Computed values

When AgSn2Sb (space group R-3m) is calculated with r²SCAN+SOC (remark: doubtful: it includes the strain energy of another functional's geometry), the E<sub>f</sub> is 0.13 eV per atom.
We ran r2SCAN on a neutral As interstitial in In3PAs2 (space group P-3m1) (24-atom cell, from the pure elements) (remark: doubtful: it includes the strain energy of another functional's geometry) and found that its formation enthalpy is 1.78 eV.
We ran r2SCAN on NbV<sub>2</sub>Mo intermetallic (space group P4/mmm) and found that its length of lattice vector a is 3.088 Å and its cell length c is 6.281 Å.
We ran BLYP on Rh substituting for Cu in triclinic CuWO4 (space group P-1) (1 in 4) (remark: not the ground state; doubtful: it includes the strain energy of another functional's geometry) and found that its energy of substitution is -0.79 eV.
When a (010)-oriented surface of magnesium cadmium mercury sulfide (MgCdHgS<sub>3</sub>) (space group Imm2) (6.2 Å film) is calculated with PET-OMat-S (machine-learned potential), the surface energy γ is 0.39 J/m².
When a (110)-oriented surface of MoMn<sub>2</sub>Ga intermetallic (space group P4/mmm) (6.3 Å film) is calculated with PBEsol (remark: doubtful), the computed bandgap is 0.00 eV.
When substitutional As on the C site in CN (space group Pnnm) (1 in 16) is calculated with PET-OMat-S (machine-learned potential), the energy of substitution is 5.98 eV.
We ran N12 on substitutional Te on the Br site in WOBr<sub>2</sub>I<sub>2</sub> (space group C2/m) (1 in 10) and found that its density of states within about 0.4 eV of the Fermi energy is 0.357 states/eV per atom.